First-principles data

Crystal, Space group, Method, Result
CaBiO2(NO3), Imm2, r2SCAN+rVV10, computed lowest direct bandgap including spin-orbit interaction 2.79 eV
FrK2CoO2, I4/mmm, DFT-HSE06, computed VBM–CBM gap 2.49 eV